Compound & System & Method & Remark & Result \\
\hline
TiSi$_2$ (Strukturbericht C54), (131) twin boundary, Mg on Si site & one solute atom per 0.73 nm², with a the shortest axis and c the longest & RPBE & not checked against measurements & E$_{seg}$ at the most stable segregation site, relative to a substitutional site in bulk TiSi$_2$ (negative if bound) -0.65 eV \\
substitutional W on a Ti site at the C54 TiSi$_2$(001)/Ta-terminated WC-type TaN(0001) coincidence interface & substituting on the most open Ti site, one solute atom per 1.38 nm², matched at 7:19 surface cells, rotated by 4.2°, TaN strained by -1.2% and -1.8%, with a the shortest axis and c the longest & r2SCAN meta-GGA & not checked against measurements; an idealized interface, with no sites tried inside the TaN; the host has moments that may be an artifact & bulk-to-segregation-site energy difference for the solute, substitutional in bulk TiSi$_2$ as reference (negative = exothermic segregation) 0.10 eV \\